Calculated properties

We ran hybrid DFT (HSE06) on a Ti dopant on a B site in c-boron nitride (charge 0, spin 1/2, about D2d symmetry, nucleus: B with 4 N at 1.56 Å, 3.62 Å from the atom with the most spin, mean of 2 alike) (remark: in a test radical the isotropic part was over 25% off the all-electron value) and found that its smallest-magnitude ¹¹B A-tensor principal component is -0.49 MHz, its intermediate-magnitude principal value of the ¹¹B hyperfine tensor is -0.52 MHz, its principal ¹¹B hyperfine coupling constant with the largest absolute value is 1.02 MHz and its core-polarization correction to the ¹¹B Fermi-contact hyperfine coupling is 0.00 MHz.